a (010)-oriented orthorhombic CsHClF surface [Ima2] (d_slab = 10.3 Å) was studied in optB86b-vdW, where its electron affinity equals 1.90 eV.

a (100)-oriented rutile tin dioxide surface (d_slab = 4.8 Å) was studied in PBE+D3(BJ), where its electron affinity equals 6.26 eV. When SnO2 (P42/mnm) is measured, the electron affinity is 4.8 eV.

Within r2SCAN, a (010)-oriented orthorhombic GeSc2SeTe3 surface [Imm2] (d_slab = 11.6 Å) is found to have an electron affinity of 4.15 eV.

a (11-20)-oriented rhombohedral PbSnSe2 surface [R-3m] (d_slab = 13.0 Å) was studied in r2SCAN, where its electron affinity equals 3.65 eV.

Within HSE06@PBE, a (10-10)-oriented trigonal Mg3SSe2 surface [P-3m1] (d_slab = 13.1 Å) is found to have an electron affinity of 3.33 eV.

Within HSE06, a two-dimensional (2D) nanosheet of 6H-cadmium iodide [P-3m1] (2 layers thick) is found to have an electron affinity of 3.62 eV.

Within PBE, a (100)-oriented monoclinic Pb6S3SeTe2 surface [C2/m] (d_slab = 19.8 Å) is found to have an electron affinity of 4.04 eV.

Within PBE+D3, a two-dimensional (2D) nanosheet of monoclinic ordered Sb2Se1.5Te1.5 [Pm] (2 layers thick) (remark: doubtful) is found to have an electron affinity of 4.81 eV.